First-principles data

Within PET-OMAD-S (machine-learned potential), Cd3Be2STe4 (Cm) (+4.5% shear strain between [010] and [100]) is found to have an energy relative to the unstrained structure of 2.607 meV/atom and a shear stress τ of 0.691 GPa.